PBEsol run on AgLaCaTe3 (110) (P21/m), d_slab = 7.7 Å finished: average nearest-neighbour interatomic distance = 2.897 Å, separation of the film's two opposite outermost atomic planes = 6.900 Å, shortest interatomic distance = 2.705 Å
r2SCAN run on Pd7Ti3 (100) (C2/m), d_slab = 13.7 Å finished: average nearest-neighbour interatomic distance = 2.615 Å, separation of the film's two opposite outermost atomic planes = 12.16 Å, shortest interatomic distance = 2.477 Å
r2SCAN run on Ni4CaGe6 (001) (I-42m), d_slab = 4.4 Å finished: average nearest-neighbour interatomic distance = 2.437 Å, separation of the film's two opposite outermost atomic planes = 3.643 Å, shortest interatomic distance = 2.384 Å
r2SCAN run on α-V2O5 (100) (Pmmn), d_slab = 3.5 Å finished: average nearest-neighbour interatomic distance = 1.666 Å, separation of the film's two opposite outermost atomic planes = 2.436 Å, shortest interatomic distance = 1.577 Å
r2SCAN run on PtRh2Ru (100) (I-4m2), d_slab = 3.8 Å finished: average nearest-neighbour interatomic distance = 2.545 Å, separation of the film's two opposite outermost atomic planes = 2.087 Å, shortest interatomic distance = 2.512 Å
PBEsol run on CrP, (100) film, about 9 Å thick, with V for the outermost Cr finished: average nearest-neighbour interatomic distance = 2.290 Å, distance between the outermost atomic planes = 7.831 Å, substituent–host nearest-neighbor distance in the film = 2.245 Å
r2SCAN run on Sc2GeTe4 (001) (P-1), d_slab = 6.4 Å finished: average nearest-neighbour interatomic distance = 2.793 Å, separation of the film's two opposite outermost atomic planes = 4.502 Å, shortest interatomic distance = 2.724 Å
r2SCAN run on VRbCl6 (010) (C2/m), d_slab = 17.2 Å finished: average nearest-neighbour interatomic distance = 2.404 Å, separation of the film's two opposite outermost atomic planes = 17.40 Å, shortest interatomic distance = 2.229 Å
HSE06 run on RbSb (P212121), (001) surface, 19.1 Å film finished: average nearest-neighbour interatomic distance = 3.261 Å, separation of the film's two opposite outermost atomic planes = 18.05 Å, shortest interatomic distance = 2.854 Å
HSE06 run on Na2HgF4 (C2/m), (001) surface, 15.3 Å film finished: average nearest-neighbour interatomic distance = 2.221 Å, separation of the film's two opposite outermost atomic planes = 12.87 Å, shortest interatomic distance = 2.145 Å
r2SCAN run on NbHf4N5 (001) (I4/m), d_slab = 6.7 Å finished: average nearest-neighbour interatomic distance = 2.173 Å, separation of the film's two opposite outermost atomic planes = 4.766 Å, shortest interatomic distance = 2.013 Å
r2SCAN run on Sr4Ba5 (100) (I4/mmm), d_slab = 21.5 Å finished: average nearest-neighbour interatomic distance = 4.264 Å, separation of the film's two opposite outermost atomic planes = 19.88 Å, shortest interatomic distance = 4.191 Å